Simulation summary

Compound; Space group; Method; Result
orthorhombic ScCuSrTe₂S; Cmcm, #63; r2SCAN; "mean net atomic charge of Sr from Bader analysis 1.50 e; mean net atomic charge of Cu from Bader analysis 0.31 e; mean net atomic charge of Sc from Bader analysis 1.75 e; mean net atomic charge of Te from Bader analysis -1.14 e; mean net atomic charge of S from Bader analysis -1.28 e"
orthorhombic CeEu₂Si₄ (cerium europium silicide); Immm, #71; r2SCAN; "ratio of absorption cross-section to particle volume for a small sphere suspended in water at wavelengths of 400 to 700 nm 14 μm²/μm³; ratio of absorption cross-section to particle volume for a small sphere suspended in water at wavelengths of 700 to 1350 nm 6.8 μm²/μm³"
monoclinic K₂Cu₃ZnP₃O₁₂F; P2₁/m, #11; r2SCAN; "pressure coefficient of the band gap dE_g/dP -11.4 meV/GPa; theoretical bandgap volume deformation potential αV 0.50 eV; theoretical change in the smallest direct energy gap per unit volumetric strain 0.48 eV; logarithmic volume derivative of the magnetic moment 0.00; bulk modulus of elasticity 43.9 GPa"
monoclinic Eu₂SiS₄; P2₁/m, #11; HSE06; theoretical bandgap energy 2.00 eV
tetragonal Zr₃Cu₄Ge₆ (zirconium copper germanide); I4/mmm, #139; r2SCAN; "per-atom electron population of the occupied Zr(4d) states 3.2; centroid of the occupied Zr 4d PDOS (EF = 0) -2.45 eV; per-atom electron population of the occupied Cu(3d) states 9.7; centroid of the occupied Cu 3d PDOS (EF = 0) -3.76 eV; per-atom electron population of the occupied Ge(4s) states 1.4; centroid of the occupied Ge 4s PDOS (EF = 0) -9.20 eV"
gamma-BeNa₂F₄; Pnma, #62; HSE06; "theoretical minimum direct band gap 9.14 eV; theoretical band gap with SOC 9.14 eV"
Fe4Pd4Pt; I4/mmm; r2SCAN; "logarithmic volume derivative of the magnetic moment 0.38; bulk modulus of elasticity 183 GPa"
tetragonal Mg-In-Bi compound MgInBi₂; P4/mmm, #123; r²SCAN+rVV10; density of states at the Fermi level 0.46 per eV per atom
monoclinic Ti₃CO; C2/c, #15; r2SCAN; "R at λ = 450 nm 51 %; R at λ = 550 nm 55 %; R at λ = 633 nm 57 %; R at λ = 650 nm 57 %"
monoclinic CsLiPuCl₅ (cesium lithium plutonium chloride); C2/c, #15; r²SCAN+rVV10 shifted to the HSE06 gap; "refractive index at 589 nm in a direction 15° from the a axis 1.62; refractive index at 589 nm at 35° to the c axis 1.64; n (E ∥ b, λ = 589 nm) 1.64"
CdSb2S4; C2/m; r²SCAN+rVV10; "per-atom electron population of the occupied Cd(4d) states 10; mean energy of the filled cadmium 4d states measured from the valence band edge -7.95 eV; per-atom electron population of the occupied Sb(5s) states 1.9; mean energy of the filled antimony 5s states measured from the valence band edge -8.12 eV; per-atom electron population of the occupied Sb(5p) states 2.4; per-atom electron population of the occupied S(3p) states 4.7"
alpha-InCuSe₂; -; r2SCAN; "zz component of the Cu electric-field-gradient tensor in its principal axis system 0.15 ×10²¹ V/m²; Cu quadrupolar asymmetry parameter ηQ 0.00; Cu NQCC (absolute value) 0.790 MHz; highest-frequency Cu NQR line 0.395 MHz; zz component of the In electric-field-gradient tensor in its principal axis system 0.33 ×10²¹ V/m²; In quadrupolar asymmetry parameter ηQ 0.00"
tetragonal Sr₄Mn₃O₁₀ (strontium manganese oxide); I4/mmm, #139; r²SCAN+U shifted to the HSE06 gap; "refractive index perpendicular to the c axis at 589 nm 2.73; refractive index at 589 nm for light polarized along c 2.62"
Ba2Au3Zn4Ga; P-4m2; r2SCAN; "R at λ = 450 nm 65 %; R at λ = 550 nm 66 %; R at λ = 633 nm 67 %; R at λ = 650 nm 67 %"
monoclinic KPI₄; C2, #5; r²SCAN+rVV10 shifted to the HSE06 gap; "theoretical absorption edge offset above Eg 0.09 eV; direct optical absorption onset E_onset at 10 μm⁻¹ 2.72 eV; absorption coefficient at 589 nm from direct transitions 0.00 per μm; ideal solar conversion efficiency of a 0.5 micron thick PV cell without phonon-assisted absorption 10.4 %"
Yb2ScSbO6; P21/c; r2SCAN; "Re(ε) at 633 nm 0.93; imaginary permittivity ε″ at 633 nm 3.5"
rhombohedral ThTcBr (thorium technetium bromide); R-3m, #166; r²SCAN+rVV10; volume 27.7 Å^3/atom
hexagonal Y-Cu-Ga-Sn compound Y₃CuGa₃Sn₂; P-62m, #189; r2SCAN; "imaginary part of the dielectric constant due to interband transitions at 0.5 eV 25; imaginary part of the dielectric constant due to interband transitions at 0.75 eV 19; imaginary part of the dielectric constant due to interband transitions at 1 eV 27; imaginary part of the dielectric constant due to interband transitions at 1.25 eV 36; imaginary part of the dielectric constant due to interband transitions at 1.5 eV 35; imaginary part of the dielectric constant due to interband transitions at 2 eV 24"
Pr2AlGe6; C2/m; r2SCAN; density of states at the Fermi level 0.24 per eV per atom
monoclinic Sc-In-Ga compound Sc₄In₅Ga₂; P2/m, #10; r2SCAN; K0 73 GPa
Ba4Bi3SbO12; C2/m; r²SCAN shifted to the HSE06 gap; "refractive index extrapolated to infinite wavelength 2.41; optical permittivity ε_opt 5.78; refractive index at 589 nm 2.94; long-wavelength Δn 0.054; birefringence at a wavelength of 589 nm 0.222; direct optical absorption onset E_onset at 1 μm⁻¹ 1.72 eV"
tetragonal Fe₅Si (iron silicide); P4/mmm, #123; r2SCAN; E_form -0.10 eV/atom
BaCaSn3; Cmce; r2SCAN; K0 34 GPa
NbV2B; Cmcm; r2SCAN; "ratio of absorption cross-section to particle volume for a small sphere suspended in water at wavelengths of 400 to 700 nm 10 μm²/μm³; ratio of absorption cross-section to particle volume for a small sphere suspended in water at wavelengths of 700 to 1350 nm 4.3 μm²/μm³"
K6H2ClF3; C2/m; r2SCAN; "Cl NQCC (absolute value) 1.87 MHz; highest-frequency Cl NQR line 1.06 MHz"
orthorhombic Ca-Ga compound CaGa; Cmcm, #63; r2SCAN; "zz component of the Ca electric-field-gradient tensor in its principal axis system 0.99 ×10²¹ V/m²; Ca quadrupolar asymmetry parameter ηQ 0.25; Ca NQCC (absolute value) 0.976 MHz; highest-frequency Ca NQR line 0.208 MHz; zz component of the Ga electric-field-gradient tensor in its principal axis system 6.55 ×10²¹ V/m²; Ga quadrupolar asymmetry parameter ηQ 0.06"
Fe6O5F7; C2; HSE06; theoretical minimum direct band gap 1.66 eV
AgAu2; I4/mmm; r2SCAN; "G-modulus 25.4 GPa; Young's modulus of elasticity 71.7 GPa; Poisson's ratio 0.41; density 15.9 g/cm3; bulk modulus of elasticity 137 GPa; A^U 0.90"
trigonal K₃Na₂TiF₉ (potassium sodium titanium fluoride); P-3m1, #164; r2SCAN; "zz component of the Na electric-field-gradient tensor in its principal axis system -0.009 ×10²¹ V/m²; Na quadrupolar asymmetry parameter ηQ 0.00; Na NQCC (absolute value) 0.023 MHz; highest-frequency Na NQR line 0.011 MHz; zz component of the Ti electric-field-gradient tensor in its principal axis system 0.048 ×10²¹ V/m²; Ti quadrupolar asymmetry parameter ηQ 0.00"
Cs3KSe2; P-4m2; r²SCAN+rVV10; "in-plane (ab) electron effective mass 0.35 m_0; electron mass parallel to the c-axis 0.36 m_0"
tetragonal La-Sc-Ir-Al compound LaScIr₂Al; I-4m2, #119; r2SCAN; "Bader volume averaged over La sites 21.4 Å³; Bader volume averaged over Sc sites 10.6 Å³; Bader volume averaged over Ir sites 30.5 Å³; Bader volume averaged over Al sites 8.5 Å³"
orthorhombic Na₅MnO₄ (sodium manganese oxide); Pmn2₁, #31; r²SCAN+U; "zz component of the Mn electric-field-gradient tensor in its principal axis system 1.35 ×10²¹ V/m²; Mn quadrupolar asymmetry parameter ηQ 0.04; Mn NQCC (absolute value) 10.8 MHz; highest-frequency Mn NQR line 3.24 MHz"